First-principles data

S substituting for Co at the Σ9 (221)[1-10] symmetric tilt grain boundary in fluorite CoSi2, substituting on the most open Co site, one solute atom per 1.27 nm²
functional: DFT-r2SCAN
remark: not checked against measurements
segregation energy relative to a substitutional site in bulk CoSi$_2$ (negative = favorable segregation): 0.18 eV